First-principles data

Li3PtGe2 (I41/amd, no. 141) | isotropic Eliashberg theory in PBEsol | superconducting critical temperature Tc from the isotropic Eliashberg equations 0.8 K